BaNd2O4 (space group Pnma, no. 62) by r2SCAN meta-GGA → Ba-projected ⟨ωph⟩ 102 cm⁻¹, Nd-projected ⟨ωph⟩ 140 cm⁻¹, O-projected ⟨ωph⟩ 333 cm⁻¹